formula & system & method & remark & result \\
\hline
V_O + H + F complex near the a-HfO$_2$/a-InGaZnO$_4$ interface & 0.0 Å into the amorphous HfO2 from interface 1 & HISS & one site in one model; one charge is only metastable; the same calculation in HSE06 missed its lab check & +2/0 trap level above the valence band edge of amorphous InGaZnO$_4$ 4.68 eV \\
Zn_Si near the interface of an a-SiO$_2$ layer on a-InGaZnO$_4$ (model #2) & 1.6 Å into the amorphous SiO2 from interface 2, at a site bonded to 4 O & HSE & one site in one model; includes a wider rearrangement of the stack; involves a charge at which the stack's own anions bond to each other; not converged with the cell's size; this method missed its lab check & +2/+1 trap level above the valence band edge of amorphous InGaZnO$_4$ 0.56 eV; CTL (+2/+1) depth below the a-InGaZnO$_4$ CBM 2.06 eV; +2/+1 trap level above the valence band edge of amorphous SiO$_2$ 1.38 eV; CTL (+2/+1) depth below the a-SiO$_2$ CBM 6.09 eV; +1/-2 trap level above the valence band edge of amorphous InGaZnO$_4$ 1.36 eV; CTL (+1/-2) depth below the a-InGaZnO$_4$ CBM 1.27 eV \\
interstitial O near the interface of amorphous Al2O3 on amorphous InGaZnO4 & 5.0 Å into the amorphous Al2O3 from interface 2, bonded to 1 O at charge +2, bonded to 3 Al at charge -2 & HISS & one site in one model; a metastable level in HSE06; not converged with the cell's size; its depth differs with its charge; the same calculation in HSE06 missed its lab check & +2/+1 trap level above the valence band edge of amorphous InGaZnO$_4$ 1.38 eV; 0/-1 trap level above the valence band edge of amorphous InGaZnO$_4$ 3.08 eV; -1/-2 trap level above the valence band edge of amorphous InGaZnO$_4$ 2.30 eV \\